Calculated properties

crystal	space group	method	bulk modulus [GPa]
molybdenum germanide (MoGe₃)	Pm3̄n, No. 223	PET-OMat-S (machine-learned potential)	119